{"compound": "NbIrCo intermetallic", "space_group": "#194", "system": "uniaxial ε_[11-20] = +3.6%, ε⊥ = 0", "method": "LDA (VWN)", "DOS near EF (about ±0.2 eV) [states/eV per atom]": 0.834}
{"compound": "TaTiC (tantalum titanium carbide)", "space_group": "#59", "method": "DFT (LDA)", "DOS near EF (about ±0.2 eV) [states/eV per atom]": 0.610}